With PBEsol, we obtain for Cu2InAlO4 (copper indium aluminum oxide) (C2/m, #12) an E_f of -1.6 eV per atom.

With r²SCAN, we obtain for a sheet of BiSbSeTe2 an E_f of -0.3 eV per atom.

Calculations on a nanosheet of Bi5SbTe3Se6 with PET-OMat-S (machine-learned potential) yield an E_f of -0.3 eV per atom.

Calculations on δ-Ni2Al3 (P-3m1, #164) with MACE-MPA-0 (machine-learned potential) yield an E_f of -0.6 eV per atom. As measured, Ni2Al3 (P-3m1) has a formation enthalpy of -67.5 kcal/mol (298 K).

With LDA, we obtain for Mn3Co3AsP2 (P-62m, #189) (remark: doubtful: it includes the strain energy of another functional's geometry) an E_f of -0.5 eV per atom.

Calculations on Si2SnGe (P4/mmm, #123) with PET-OMAD-S (machine-learned potential) yield an E_f of 0.3 eV per atom.

Calculations on Pt8GeSi7 (Pm, #6) with PBEsol yield an E_f of -0.7 eV per atom.

Calculations on ScInN2 (scandium indium nitride) (P4/mmm, #123) with SCAN (remark: doubtful: it includes the strain energy of another functional's geometry) yield an E_f of -1.0 eV per atom.

With PBEsol, we obtain for PtCoO2 (R-3m) an E_f of -0.9 eV per atom.

Calculations on TaRu2Al (P4/mmm) with PBE yield an E_f of -0.7 eV per atom.

Calculations on Ti2RuCu intermetallic (P4/mmm, #123) with PBEsol yield an E_f of -0.4 eV per atom.

Calculations on HfZrTi2O8 (hafnium zirconium titanium oxide) (I-4, #82) with r²SCAN (remark: doubtful: it includes the strain energy of another functional's geometry) yield an E_f of -3.6 eV per atom.

Calculations on InTe (indium telluride) (I4/mcm, #140) with PBE yield an E_f of -0.3 eV per atom. Measurements on InTe (I4/mcm) find a formation enthalpy of -17.2 kcal/mol (298 K).

With PET-MAD-S 1.6+D3(BJ) (machine-learned potential), we obtain for Ga2SeS (C2/m, #12) an E_f of -0.8 eV per atom.

Calculations on SbGaSe2Te (R3m, #160) with PBE+D4 yield an E_f of -0.3 eV per atom.

With TPSS, we obtain for Al3Ge (aluminum germanide) (P63/mmc, #194) an E_f of 0.1 eV per atom.

With PET-OMat-S (machine-learned potential), we obtain for InGaAlP3 (P3m1) an E_f of -0.4 eV per atom.

With PET-OMAD-S (machine-learned potential), we obtain for Hf3TiNb2N6 (hafnium titanium niobium nitride) (C2/m, #12) an E_f of -1.7 eV per atom.

With PBEsol, we obtain for YSc2AlN4 (P2/m) an E_f of -1.7 eV per atom.

Calculations on CdCuGe (cadmium copper germanide) (Ima2, #46) with PBEsol yield an E_f of 0.1 eV per atom.

With PBE, we obtain for InGa2AlO6 (indium gallium aluminum oxide) (Cm, #8) an E_f of -2.0 eV per atom.

Calculations on Ti3NbCN3 (R3m, #160) with r²SCAN (remark: doubtful: it includes the strain energy of another functional's geometry) yield an E_f of -1.6 eV per atom.

Calculations on cinnabar-type HgTe with SevenNet-l3i5 (machine-learned potential) yield an E_f of -0.1 eV per atom. As measured, HgTe (F-43m) has a formation enthalpy of -33.89 kJ/mol.

Calculations on TiSiN2O (Cc, #9) with r²SCAN (remark: doubtful: it includes the strain energy of another functional's geometry) yield an E_f of -1.9 eV per atom.